Simulation summary

crystal & symmetry & functional & electron effective mass m* [m_0] \\
\hline
Al$_2$In$_2$P$_3$As & Cm, No. 8 & PBE & 0.10 \\